Calculated properties

LAK on r2SCAN geometries predicts that an O atom (bonded to 2 Ga and 1 Zn; 3.10 Å from the defect) at an O vacancy (charge +2; the missing O was bonded to 3 In and 1 Ga; nearest metals Ga at 2.1 Å, In at 2.3 Å, In at 2.4 Å, In at 2.8 Å and Zn at 2.9 Å) in amorphous In-Ga-Zn-O (In:Ga:Zn = 3:2:1) (remark: such values missed their lab check; a learned potential made the glass; includes a lasting rearrangement of the glass) has a quadrupole coupling C_Q of ¹⁷O of -3.48 MHz.
DFT (PBEsol) gives silver at the coincidence-lattice interface of copper (111) with the nitrogen-terminated (0001) face of WC-type TaN (areal solute density 1/0.66 nm⁻², commensurate 4:3 surface cells, θ = 30°, ε(TaN) = -0.6%, -0.6%) (remark: not checked against measurements; an idealized interface, with no sites tried inside the TaN) a segregation energy from a substitutional site in bulk Cu (negative if bound) (most stable site) of -0.06 eV.
DD-PBE0 gives N-doped amorphous Ga-Zn-O (one N_O, Ga:Zn = 1:5) (site: O, original bonds: O–Zn 1.88 Å, O–Zn 1.90 Å, O–Ga 1.98 Å) (remark: a learned potential made the glass; not checked against measurements, and a related check on crystals missed; a single hole may be bound too weakly; one site in one model; includes a lasting rearrangement of the glass) a transition level below conduction band (+1/0) of 0.93 eV, a transition level below conduction band (0/-1) of 1.15 eV, a transition level above valence band (+1/0) of 2.70 eV and a transition level above valence band (0/-1) of 2.48 eV.
transition-state theory on optB88-vdW//r2SCAN+rVV10 gives the reaction [C6H7N]* + Ru(tmm)(CO)3 → [C6H7N]Ru(tmm)(CO)2* + CO (Ru(tmm)(CO)3 = tricarbonyl(trimethylenemethane)ruthenium) at a full inhibitor layer of aniline (bound by aniline → aniline*; 1.8 per nm²) on clean (111) facet of Pt (surface cell area 1.67 nm², p = 10 Pa) (remark: not checked against measurements; the separated products may be too high; with estimated vibrations) a Arrhenius activation energy of desorption of the gaseous product (250 °C) of 1.88 eV and a log10 of the rate constant of desorption of the gaseous product in s⁻¹ (250 °C) of -4.2.
DFT (PBEsol) predicts that monoclinic HfO2 (P2_1/c, no. 14) (baddeleyite, a < b < c, β = 100°, uniaxial tensile stress along [10-1]) (remark: not checked against measurements; the functionals may not fail in the same way) has an engineering tensile strain at the peak stress of 11.2 %.
scalar-relativistic r2SCAN predicts that an isolated pair of neutral Na and Pd atoms (lowest electronic state found) has a highest occupied orbital energy (0.5 Å apart) of -4.75 eV, a highest occupied orbital energy (0.6 Å apart) of -5.48 eV, a highest occupied orbital energy (0.7 Å apart) of -4.56 eV, a highest occupied orbital energy (0.8 Å apart) of -3.62 eV, a highest occupied orbital energy (0.9 Å apart) of -3.02 eV and a highest occupied orbital energy (1 Å apart) of -2.78 eV.
DFT (r2SCAN) predicts that an O atom (bonded to 3 In and 1 Ga; 3.47 Å from the defect) at interstitial H (charge +1; as a hydroxyl; nearest metals Ga at 2.5 Å, In at 2.7 Å, Ga at 2.9 Å, Ga at 3.2 Å and In at 3.2 Å) in In-Ga-O in the amorphous phase (In:Ga at. ratio 3:1) (remark: not checked against measurements; a learned potential made the glass; without the cell's charged background, about 0.2 eV higher per unit of positive charge; with the core hole its sign may differ) has an initial-state O 1s binding-energy shift (relative to its element's mean in the defect-free film) of 0.59 eV and an initial-state O 1s binding-energy shift (relative to the same atom without the defect) of 0.38 eV.
LAK on r2SCAN geometries predicts that an O atom (bonded to 2 In, 1 Ga and 1 Zn at 1.87 to 2.18 Å) in InGaZnO4 in a low-density amorphous state at 5.24 g/cm³ (pristine structure from quench run 4) (remark: such values missed their lab check; a learned potential made the glass; the sign means little, as η is near 1) has a quadrupole coupling C_Q of ¹⁷O of 1.86 MHz.
rev-vdW-DF2//r2SCAN+rVV10 gives the reaction N-H* + Mo(MeCp)(CO)2(NO) → N-Mo(CO)2(NO)* + MeCpH (Mo(MeCp)(CO)2(NO) = dicarbonyl(methylcyclopentadienyl)(nitrosyl)molybdenum) at a full inhibitor layer of acetylacetone (enol) (bound by Hacac + NH2* → C5H7O2* + NH3; 3.4 per nm²), less one molecule per cell, on amorphous Si3N4 with surface densities of 4.3 NH2 and 4.3 NH per nm² (1.16 nm² surface unit cell) (remark: not checked against measurements; its edge-sharing tetrahedra may be unusually reactive; one patch of a glass that a learned potential made; the separated products may be too high; the slab has a lower form) a reaction energy (from the separated reactants to the separated products) of 2.06 eV.
PBEsol on rescaled r2SCAN geometries gives F migration by the interstitial mechanism in Al (Fm-3m) (remark: not checked against measurements) a migration barrier for diffusion in three dimensions (without zero-point energy) of 0.52 eV and a migration barrier for diffusion in three dimensions (with zero-point energy from r2SCAN) of 0.52 eV.
r2SCAN+rVV10 gives the reaction Si-H* + SnCl4 → Si-Cl* + SnHCl3 on Si(100)-(2×1), with one H on each dimer atom (1.18 nm² cell) (remark: this method missed its lab check on barriers) an activation barrier (from the adsorbed state) of 1.01 eV and a transition-state energy (relative to the separated reactants) of 0.63 eV.
ωB97M-V//ωB97X-D3(BJ) gives the gas-phase ion-pair formation e⁻ + SeCl(NMe2) → SeCl⁻ + NMe2⁺ + e⁻ (remark: not checked against measurements; a ground state's spin is unsure; the ion is taken intact, though it has a lower isomer) a thermochemical threshold energy at 0 K of 8.72 eV.
DFT (r2SCAN) predicts that interstitial H near the interface of amorphous Al2O3 on β-Ga2O3(-201) (site in a-Al2O3 at 1.2 Å from interface no. 2, bound to 1 O in the +1 state and to 1 Ga in the -1 state) (remark: one site in one model; one charge is only metastable; the same calculation in HSE06 missed its lab check) has a transition level above valence band of β-Ga2O3 (+1/0) of 4.77 eV and a transition level above valence band of β-Ga2O3 (+1/-1) of 3.10 eV.
DFT (r2SCAN) predicts that monoclinic (P21/c) ZrO2 with La on 6.25% of the cation sites and Ta on 6.25% of the cation sites (clamped to the polar phase's (001) plane at 0% biaxial strain, in its own lowest orientation, one quasi-random Zr28La2Ta2O64 cell) (remark: not checked against measurements) has a mean static permittivity (at fixed strain) of 21.8, a static permittivity normal to the film (at fixed strain, with its long axis along the film's normal and its twofold axis in the film's plane) of 17.8, a mean optical permittivity of 4.90, a lowest principal static permittivity (at fixed strain) of 17.5, a middle principal static permittivity (at fixed strain) of 23.7 and a highest principal static permittivity (at fixed strain) of 24.3.
DFT (PBEsol) predicts that polar orthorhombic (Pca21) HfO2 with uncompensated vacancies on 6.25% of the O sites (stress-free, Hf32O60 cell, uniform polarization reversal with the polar and spacer layers swapping roles) (remark: not checked against measurements) has a switching barrier of 70.8 meV per formula unit, an energy of the reversed state relative to the start, with the dopants left in place of 20.3 meV per formula unit and a spontaneous polarization (half the charge switched along c) of 55.6 μC/cm².
rev-vdW-DF2 predicts that the H2O(a) + O(a) → 2 OH(a) step at the rhodium (211) surface (remark: the barrier may be too low, as DFT didn't follow the whole path) has a O-H distance in the transition state (breaking bond) of 1.30 Å, a H-O distance in the transition state (forming bond) of 1.16 Å, a magnitude of the transition state's imaginary frequency (rigid slab) of 647 cm-1, a net Bader charge on the adsorbate in the transition state of -0.83 e and a zero-point correction to the forward barrier of -0.10 eV.
r2SCAN-D4//ωB97X-D3(BJ) gives the dissociative (e,2e) ionization of gas-phase SnH(NH2)2 to NH2⁺ and neutral SnH(NH2) (remark: not checked against measurements) a thermochemical threshold energy at 0 K of 12.69 eV.
scalar-relativistic MP2 gives an isolated system of one neutral yttrium atom and one neutral osmium atom (lowest electronic state found, head-on collision, vs. center-of-mass energy) (remark: not checked against measurements; lacks spin-orbit coupling, which matters here) a distance of closest approach (at 30 eV) of 1.378 Å and a distance of closest approach (at 100 eV) of 1.160 Å.
RPBE ΔSCF on r2SCAN+rVV10 geometries predicts that an N atom (in C6H18N3Ti; bonded to 2 C and Ti; one of 2 alike) of the adsorbed product of the step Ti(NMe2)4 → Ti(NMe2)3* + NMe2* on (0001) face of ruthenium with 25% of its hcp hollows filled by oxygen in a 2×2 superstructure (coverage 0.99 × 10¹⁴ cm⁻²) (remark: its lab check passed, but had no case like this; the product may have lower forms; the hole is probably overscreened in this small cell) has a core-level N 1s binding energy (from the Fermi level, calibrated to one measured line) of 397.73 eV.
transition-state theory on optB88-vdW//r2SCAN+rVV10 gives 3-hexyne adsorbed on amorphous WO3 with 4.1 OH/nm² (model of the native oxide on W) (1.46 nm² surface unit cell) (remark: not checked against measurements; one patch of a glass that a learned potential made) a Arrhenius activation energy of molecular desorption (250 °C) of 0.93 eV, a log10 of the rate constant of molecular desorption in s⁻¹ (150 °C) of 5.9, a log10 of the rate constant of molecular desorption in s⁻¹ (250 °C) of 8.0, a log10 of the rate constant of molecular desorption in s⁻¹ (350 °C) of 9.4 and a log10 of the rate constant of molecular desorption in s⁻¹ (450 °C) of 10.4.
r2SCAN ΔSCF on HSE06 geometries predicts that an As atom (bonded to 1 Al at 2.43 Å, 1 Ga at 2.44 Å and 1 In at 2.61 Å; 4.5 Å from the defect's centre; 1.0 Å into the In0.5Ga0.5As from the interface) at an As dangling bond (backed by one Al, one Ga and one In) (charge -1; 0.8 Å into the In0.5Ga0.5As from the interface) in a stack of Al2O3 on As-terminated In0.5Ga0.5As(001) (remark: atoms' shifts narrowly missed their lab check; one small model of the interface; the alloy is an ordered stand-in) has a core-level As 3d binding-energy shift (relative to the same atom without the defect) of -0.21 eV.
ωB97X-D3(BJ) gives gaseous Nb(NtBu)Cl (name: (tert-butylimido)chloroniobium) a Nb-N distance of 1.732 Å, a Nb-Cl distance of 2.329 Å and a Cl-Nb-N angle of 118 degrees.
HSE06 ΔSCF on r2SCAN geometries gives an O atom (neighbours In at 2.12 Å (which has 5 O), In at 2.16 Å (6 O), In at 2.18 Å (5 O), In at 2.24 Å (5 O)) in In-Zn-O in the amorphous phase (In:Zn at. ratio 2:1) (pristine structure from quench run 2) (remark: not checked against measurements; a learned potential made the glass) a core-level O 1s binding-energy shift (relative to its element's mean in the defect-free film) of 0.26 eV.
RPBE//r2SCAN+rVV10 predicts that an inhibitor layer of phenol (bound by phenol → C6H5O* + ½ H2) on clean (110) facet of W (1.48 nm² surface unit cell) (remark: r2SCAN+rVV10 missed its lab check on layers' densities and losses) has a saturation coverage (until sites run out or further molecules gain over 2.0 eV less than the first) of 3.4 molecules per nm².
DFT (r2SCAN) gives an O vacancy near the interface of HfO2/SiO2 on Si(001) (1.1 Å into the amorphous HfO2 from interface 2, the first interface of SiO2 with HfO2, total charge 0, reaction: the O vacancy + H2 → 2 H on its cations) (remark: one path at one site in one model; the start was held apart, and is no minimum; the H2 is bound to the site; a doubtful saddle; no saddle lies above both ends; only H's modes are counted; not checked against measurements) a zero-point correction to the forward barrier (with hydrogen) of 0.000 eV, a zero-point correction to the forward barrier (with deuterium) of 0.000 eV, a zero-point correction to the reverse barrier (with hydrogen) of -0.012 eV, a zero-point correction to the reverse barrier (with deuterium) of -0.009 eV, a zero-point correction to the reaction energy (with hydrogen) of 0.012 eV and a zero-point correction to the reaction energy (with deuterium) of 0.009 eV.
DFT (r2SCAN) predicts that rhombohedral LiNbO3 (R3c, no. 161) (LiNbO3 structure, under uniaxial tensile stress along [10-11]) (remark: this method missed its lab check; the structure may change to another form before the highest stress; in r2SCAN an instability sets in before the peak) has an ideal tensile strength (first peak of the true stress) of 11.7 GPa and a ratio of the ideal strength to the Young's modulus of 0.066.
LAK + Boltzmann transport with a constant mean free path gives hexagonal Zr6CoAs2 (P-62m, no. 189) (r²SCAN geometry) (remark: the same calculation in r2SCAN missed its lab check; so anisotropic that a polycrystal's value can lie far from the mean) an apparent carrier density from the size of the mean Hall coefficient at 295 K of 2.00 ×10²² cm⁻³ and a Hall mobility at 295 K per nm of mean free path of 1.96 cm²/(V s).
transition-state theory on rev-vdW-DF2//r2SCAN+rVV10 gives acetic acid adsorbed on amorphous Al2O3 with 7.2 OH/nm² (1.11 nm² surface unit cell) (remark: not checked against measurements; includes a surface proton's move; one patch of a glass that a learned potential made; the slab has a lower form) a Arrhenius activation energy of molecular desorption (250 °C) of 1.26 eV, a log10 of the rate constant of molecular desorption in s⁻¹ (150 °C) of 3.3, a log10 of the rate constant of molecular desorption in s⁻¹ (250 °C) of 6.2, a log10 of the rate constant of molecular desorption in s⁻¹ (350 °C) of 8.1 and a log10 of the rate constant of molecular desorption in s⁻¹ (450 °C) of 9.5.
ωB97M-V//ωB97X-D3(BJ) gives the reaction CH2=NH(g) → H2CN(g) + H(g) (parent molecule: methanimine) (remark: not checked against measurements) a bond dissociation energy at 0 K of 3.70 eV.
DFT (r2SCAN) predicts that an O atom (bonded to 1 In, 1 Ga and 2 Zn; 3.07 Å from the defect) at interstitial H (charge -1; as H on metal; nearest metals Ga at 1.6 Å, Ga at 2.3 Å, Zn at 2.6 Å, Zn at 3.1 Å and Zn at 3.3 Å) in amorphous In-Ga-Zn-O (In:Ga:Zn = 1:3:6) (remark: not checked against measurements; a learned potential made the glass; usually not the lowest form at this charge; without the cell's charged background, about 0.2 eV higher per unit of positive charge; with the core hole its sign may differ) has an initial-state O 1s binding-energy shift (relative to its element's mean in the defect-free film) of 0.22 eV and an initial-state O 1s binding-energy shift (relative to the same atom without the defect) of 0.01 eV.
DFT (PBEsol) gives C at the Σ7 (111) twist grain boundary in fcc Cu (one solute atom per 1.16 nm²) (remark: only its sign in r2SCAN was checked against measurements) a Rice-Wang change in the work of separation per solute atom (negative if embrittling) (solute left where the cleavage finds it) of 0.81 eV.
ωB97M-V//ωB97X-D3(BJ) gives the gas-phase dissociative ionization e⁻ + Ru(dmbd)(CO)2 → Ru(dmbd)(CO) + CO⁺ + 2 e⁻ (dmbd: 2,3-dimethylbutadiene) (remark: not checked against measurements) a thermochemical threshold energy at 0 K of 15.97 eV.